NiAl(110) slab, initially bare, with S surface coverage of 17.3 atoms per square nanometre (0.92 nm^2 surface supercell) was studied in RPBE//r²SCAN+rVV10 (remark: a rebuilt layer, which a real surface needn't reach; r2SCAN+rVV10 missed its lab check on level shifts; r2SCAN+rVV10's magnetism here may be an artefact), where its Φ equals 5.34 eV and its modification-induced work function change, ΔΦ equals 0.72 eV. Within rev-vdW-DF2//r²SCAN+rVV10, MoF₆/α-MoO₃(010) (clean surface) (coverage 0.77 × 10¹⁴ cm⁻², molecular state) (remark: not checked against measurements) is found to have an E_slab+ads − E_slab − E_ads,free of -0.23 eV. the complex formation equilibrium [La(H₂O)₉]³⁺ + C₄H₄O₆²⁻ ⇄ [La(C₄H₄O₆)(H₂O)₇]⁺ + 2 H₂O in aqueous medium (ligand, in any protonation state: L-tartrate) was studied in ωB97M-V/SMD//B3LYP-D4 with no outer waters (remark: this method missed its lab check; the method's mean absolute error on like measurements is 8.1 log units), where its decadic logarithm of the complexation constant at 25 °C equals 8.5 and its Δ_rG⦵(25 °C) equals -48.4 kJ/mol. Within r²SCAN+rVV10, a ferroelectric orthorhombic (Pca2_1) ZrO₂ (001) film sandwiched between short-circuited NiO₂-terminated LaNiO₃(001) electrodes (8 cation planes thick, cubic perovskite LaNiO3 strained to fit the film, abrupt single-domain model, polarization counted from cubic fluorite, planes counted from the interface that the polarization points away from) (remark: not checked against measurements; the electrode is strained by up to 5.7%; an electrode reconstructed) is found to have a mean net Bader charge on the cations of cation layer 7 of 2.69 e and a mean net Bader charge on the cations of cation layer 8 of 2.67 e. InGaZnO4 (R3m) with Hf on 11.1% of the In sites (1.4×10²¹ cm⁻³) (crystal with Ga and Zn in separate layers, periodic array of neutral dopants, at the undoped r2SCAN lattice, site symmetry m, no spin-orbit coupling) was studied in TASK on r²SCAN geometries (remark: not checked against measurements; another form is close in energy, and other methods may prefer it), where its doping-induced valence band edge shift (aligned at the host cores) equals 0.011 eV, its retained spectral weight at the valence band maximum (VBM) equals 99 %, its Hf character at the top of the valence band equals 0.0 %, its doping-induced conduction band edge shift (aligned at the host cores) equals 0.009 eV, its retained spectral weight at the conduction band minimum (CBM) equals 99 % and its hafnium character of the conduction band edge equals 1.1 %. Within r²SCAN+rVV10, the 180° domain wall on (100) in polar orthorhombic (Pca21) Hf0.75Zr0.25O2 (with the tetragonal pattern reversed and the polar layers in register, cations ordered with one Zr in each 12-atom cell) is found to have a d_mean(Hf) inside a domain of 2.144 Å, a d_mean(Zr) inside a domain of 2.159 Å, an average bond length of Zr at the domain wall of 2.184 Å, an average bond length of Hf at the domain wall of 2.151 Å, an average Hf bond length in the activated state for wall propagation of 2.145 Å and an average Zr bond length in the activated state for wall propagation of 2.159 Å. Within transition-state theory on r²SCAN+rVV10, the reaction O-H* + AlMe2(OiPr) → O-AlMe(OiPr)* + CH4 (AlMe2(OiPr) = isopropoxodimethylaluminium) at a full inhibitor layer of (dimethylamino)trimethylsilane (bound by SiMe3(NMe2) + H* → SiC3H9* + C2H7N; 2.8 per nm²) on amorphous SiO₂ surface with an OH density of 4.1 nm⁻² (supercell area 1.45 nm², p_gas = 10 Pa) (remark: not checked against measurements; one patch of a glass that a learned potential made; the slab has a lower form; with estimated vibrations) is found to have a log10 of net reaction events per site per second at 150 °C, disregarding competing reactions of -6.6, a log10 of net reaction events per site per second at 250 °C, disregarding competing reactions of -6.1 and a log10 of net reaction events per site per second at 350 °C, disregarding competing reactions of -5.8. Within rev-vdW-DF2, adsorbed SiH₃Br on Mo(111) is found to have a vibrational zero-point energy change accompanying adsorption of -0.07 eV, a net Bader charge of the adsorbate of -0.80 e, a ΔWF on adsorption, 1.2 nm² per adsorbate of 0.28 eV and a maximum harmonic vibrational wavenumber of the adsorbate of 2111 cm-1.